Simulation summary

trigonal SrCa2CuSi2O8 [P-3m1] by r2SCAN -> R(589 nm) 9.857 %, refractive index at a wavelength of 589 nm 1.906, optical extinction coefficient at a wavelength of 589 nm 0.111, refractive index at a wavelength of 193 nm 2.237, optical extinction coefficient at a wavelength of 193 nm 0.122
trigonal Hf3Ta2WN6 [P3m1], uniaxial [11-20] strain of +3%, laterally clamped by r2SCAN -> R(589 nm) 40.45 %, refractive index at a wavelength of 589 nm 2.924, optical extinction coefficient at a wavelength of 589 nm 2.059, refractive index at a wavelength of 193 nm 2.529, optical extinction coefficient at a wavelength of 193 nm 1.588
cubic PbVO3 [Pm-3m] by PBEsol (remark: doubtful) -> R(589 nm) 23.12 %, refractive index at a wavelength of 589 nm 2.823, optical extinction coefficient at a wavelength of 589 nm 0.268, refractive index at a wavelength of 193 nm 2.393, optical extinction coefficient at a wavelength of 193 nm 1.843
monoclinic PdPtCu2O4 [P2/m], -1% [001] uniaxial strain by r2SCAN -> R(589 nm) 67.04 %, refractive index at a wavelength of 589 nm 1.173, optical extinction coefficient at a wavelength of 589 nm 3.085, refractive index at a wavelength of 193 nm 1.052, optical extinction coefficient at a wavelength of 193 nm 1.184